Calculated properties

When a neutral Ti vacancy (site 1 of 3) in Ti4CoCu3 (I4mm) (32-atom cell) is calculated with r2SCAN, the mean density of states in a window of roughly ±0.4 eV centred on EF is 0.923 states/eV per atom.
We ran r2SCAN on V_C^{0} (site 1 of 2) in Hf8C3N3S2 (P-3m1) (48-atom host supercell) and found that its mean density of states in a window of roughly ±0.4 eV centred on EF is 0.253 states/eV per atom.
When ZrHfS2Se2 (Pm) is calculated with GLLB-SC, the hole eff. mass (directional harmonic avg.) is 0.375 m_0.
When Cr_Ta (site 1 of 2) in 6R-tantalum disulfide (1 out of 8) is calculated with r2SCAN+rVV10, the energy of substitution is 0.60 eV.
We ran r2SCAN on Re_Ge (site 1 of 3) in triclinic CaGe2O5 (1 out of 8) and found that its energy of substitution is 1.30 eV.
When V_B^{0} (site 1 of 3) in Sr2H3B5O11 (C2) (42-atom host supercell) is calculated with DSH, the theoretical E_LUMO − E_HOMO is 3.257 eV, the cell spin magnetic moment is 3 μ_B and the largest atomic spin magnetic moment is 0.722 μ_B.
We ran GAM on the (010) surface plane of Sr2FeNbO6 (strontium iron niobate) (P21/c) (d_slab = 11.1 Å) (remark: not the ground state) and found that its theoretical band-gap energy is 0.78 eV. Experimentally, bulk Sr2FeNbO6 (cubic double perovskite, Fm-3m) has a band gap of 2.06 eV.
When the (100) surface of FeCoPt4Ni2 (I4/mmm) (9.5 Å film) is calculated with HSE06 (remark: doubtful: the cells may be in different spin or electronic states, so their differences needn't come from the stated change), the net spin moment is 1.19 μB/atom.
We ran LDA on Sn_Si (next to 2 Ge and 2 Si) in GeSi2 (P2/m) (1 out of 16) (remark: doubtful: it includes the strain energy of another functional's geometry) and found that its energy of substitution is 0.58 eV.
When AlYCO(11-20) surface (P63mc) (d_slab = 5.1 Å) is calculated with PBEsol, the specific surface energy is 1.93 J/m^2.
When V_Al^{0} (next to 12 Al) in Al7Ta (Fm-3m) (64-atom host supercell) is calculated with r2SCAN, the mean density of states in a window of roughly ±0.4 eV centred on EF is 0.585 states/eV per atom.
When GaInSTe (R3m) is calculated with PET-MAD-S 1.6+D3(BJ) (machine-learned potential) (remark: without LO-TO splitting), the maximum zone-center phonon frequency (no LO-TO splitting) is 278 1/cm.